Within DFT-r2SCAN, Si replacing Al near the interface of an amorphous Al₂O₃ layer on amorphous SiO₂ (z = 1.0 Å into a-Al₂O₃ (z = 0 at interface 2), bonding neighbors: 4 O) (remark: one site in one model; shallow levels aren't counted) is found to have a stable charge across the gap of amorphous Al2O3 of 1 e.